With PBEsol on HSE06 geometries, we obtain for Si-site Cr (Cr_Si) in alpha-quartz SiO2 (space group #154) (charge -1, spin 3/2, about C2 symmetry, nucleus: O with 1 Si at 1.57 Å and 1 Cr at 1.85 Å, 1.85 Å from the atom with the most spin, mean of 2 alike) an isotropic part of the ¹⁷O hyperfine tensor of -7.57 MHz, an A_dip(¹⁷O) (A∥ = A_iso + 2A_dip) of -2.26 MHz, a ¹⁷O NQCC of -2.84 MHz and a site spin magnetisation (Voronoi-cell integration) of 0.071 electrons.
With PBEsol on HSE06 geometries, we obtain for O-site N (N_O) in baddeleyite-type HfO2 (charge +2, spin 1/2, on the O site with 3 Hf at a mean 2.08 Å, about C1 symmetry, nucleus: O with 3 Hf at 2.06 to 2.15 Å, 2.6 Å from the atom with the most spin) an isotropic part of the ¹⁷O hyperfine tensor of -4.60 MHz, an A_dip(¹⁷O) (A∥ = A_iso + 2A_dip) of -7.02 MHz and a site spin magnetisation (Voronoi-cell integration) of 0.046 electrons.
Calculations on a Zn monovacancy (V_Zn) in wurtzite ZnO (charge -1, spin 1/2, about Cs symmetry, nucleus: O with 4 Zn at 1.96 to 1.99 Å, 3.01 Å from the atom with the most spin, mean of 2 alike) with DD-PBE0 on HSE06 geometries yield an isotropic part of the ¹⁷O hyperfine tensor of -3.57 MHz, an A_dip(¹⁷O) (A∥ = A_iso + 2A_dip) of -5.84 MHz, a ¹⁷O NQCC of -0.56 MHz and a site spin magnetisation (Voronoi-cell integration) of 0.031 electrons.
With r2SCAN on HSE06 geometries, we obtain for Al-site Sb (Sb_Al) in alpha-Al2O3 (space group #167) (charge -1, spin 1/2, about C3 symmetry, nucleus: O with 4 Al at 1.88 to 2.00 Å, 2.93 Å from the atom with the most spin, mean of 3 alike) (remark: in a test radical the isotropic part was over 25% off the all-electron value) an isotropic part of the ¹⁷O hyperfine tensor of -45.3 MHz and an A_dip(¹⁷O) (A∥ = A_iso + 2A_dip) of -5.22 MHz.